Computed values

compound	symmetry	functional	remark	magnetic moment [μB per atom]
tetragonal Pa2InSb	No. 139	r²SCAN	-	0.71
triclinic Mo2TeS7	No. 1	r2SCAN+rVV10	-	0.00
triclinic SrGaSn5	No. 1	r²SCAN	-	0.00
tetragonal LiZn2InTe4	No. 121	HSE06	-	0.00
monoclinic Co2Zr2TaN5	No. 12	r²SCAN	-	0.00
orthorhombic Ru3O8	No. 65	r²SCAN	-	0.00
trigonal Be12Sb4O21	No. 157	r²SCAN	-	0.00
orthorhombic Cr2N	No. 58	r²SCAN	-	0.00
monoclinic K4Fe3GaO8	No. 14	r2SCAN+U	the magnetic order is undecided	0.00
LaVAl2	P63/mmc	r²SCAN	-	0.28
Ag3Sb	I4/mmm	r2SCAN+rVV10	-	0.00
LuPtIn	P-62m	r²SCAN	-	0.00
triclinic InSnBSe5	No. 2	r2SCAN+rVV10	-	0.00
trigonal ZnAt2	No. 164	r²SCAN	-	0.00
rhombohedral CdOI2	No. 160	r2SCAN+rVV10	-	0.00
monoclinic Ba2Al2Te5	No. 15	r²SCAN	-	0.00